First-principles data

RhPt2Bi4 (space group C2/m), (001) surface, 18.2 Å film; vdW-DF2 (remark: doubtful: it includes the strain energy of another functional's geometry); surface energy γ 0.9 J/m2